Simulation summary

Q: What does DFT-r2SCAN give for manganese substituted for molybdenum at the (112)[1-10] symmetrical tilt grain boundary in C11b-structured MoSi2 (substituting on the most open Mo site, one solute atom per 0.82 nm²) (remark: not checked against measurements)?
A: The segregation energy from a substitutional site in bulk MoSi2 (negative if bound) is 0.07 eV.

Task: estimate the r²SCAN + SOC result for La3Al (Pm-3m) (r2SCAN structure) (remark: the lattice has imaginary phonons at 295 K in one or more functionals).
Answer: mean Fermi velocity 3.92 ×10⁵ m/s

Q: What does RPBE//rev-vdW-DF2 give for the reaction Ti(C6H6)2* → Ti(cyclo[CCHCHCHCHCH])(C6H6)* + H* on Al-terminated γ-TiAl(110) (remark: this method puts whole depositions too far uphill)?
A: The reaction energy (each species adsorbed separately) is -0.65 eV.

Q: What does r²SCAN+rVV10 give for a single Cu adatom on Cu(100) at an I coverage of 0.25 ML (remark: the added element's arrangement is assumed)?
A: The distance to the nearest Cu atom (at the easiest hop's saddle) is 2.34 Å, the height above the clean surface's outermost atom (at the easiest hop's saddle) is -0.19 Å, the Bader charge (at the easiest hop's saddle) is 0.25 e and the magnitude of its Hirshfeld spin moment (at the easiest hop's saddle) is 0.00 μB.

Q: What does r²SCAN + T-matrix and Boltzmann transport give for Ir on Si's site in diamond cubic Si (Fd-3m) (charge +1, no free-carrier scattering) (remark: this method missed its lab check on dopants that give free carriers)?
A: The threshold defect concentration (lowering the lattice thermal conductivity at 300 K by 10%) is 1.7e+18 cm⁻³ and the threshold defect concentration (lowering the lattice thermal conductivity at 300 K by 50%) is 4.2e+19 cm⁻³.

Task: estimate the r²SCAN with semicore states result for a Ga atom (bonded to 4 O at 1.82 to 1.87 Å) (the higher in coupling of 2 such) in amorphous In-Ga mixed oxide with a molar In-to-Ga ratio of 1:5 (defect-free, quenched sample 2) (remark: such values missed their lab check; a learned potential made the glass).
Answer: quadrupole coupling C_Q of ⁷¹Ga 22.8 MHz

Task: estimate the DFT-HSE06 result for the (O(i)–H(i)) defect complex in monoclinic HfO2 (P21/c) (in its lowest form at each charge) (remark: the pair may not be bound; the supercell may bias an open shell's anisotropy; not checked against measurements).
Answer: change in formation energy at a hydrostatic volume change of -1.5% (charge +2, Fermi level at the valence band top) 163 meV, change in formation energy at a hydrostatic volume change of +1.5% (charge +2, Fermi level at the valence band top) -184 meV, change in formation energy at -2% biaxial strain in the (001) plane (charge +2, Fermi level at the valence band top) 121 meV, change in formation energy at +2% biaxial strain in the (001) plane (charge +2, Fermi level at the valence band top) -190 meV, change in formation energy at -1% strain under uniaxial stress along [100] (charge +2, Fermi level at the valence band top) 2 meV and change in formation energy at +1% strain under uniaxial stress along [100] (charge +2, Fermi level at the valence band top) -7 meV

Task: estimate the r²SCAN+rVV10 result for an orthorhombic (Pca2_1) Hf0.5Zr0.5O2(001) ferroelectric capacitor with W(110) electrodes at zero bias (6 cation planes thick, ordered alloy, bcc W strained to fit the film, abrupt single-domain model, polarization counted from cubic fluorite, planes counted from the interface that the polarization points away from) (remark: not checked against measurements).
Answer: density of states at the Fermi level in cation plane 1 0.097 per eV per cation, density of states at the Fermi level in cation plane 2 0.0050 per eV per cation, density of states at the Fermi level in cation plane 3 0.00032 per eV per cation, density of states at the Fermi level in cation plane 4 0.00064 per eV per cation, density of states at the Fermi level in cation plane 5 0.0085 per eV per cation and density of states at the Fermi level in cation plane 6 0.22 per eV per cation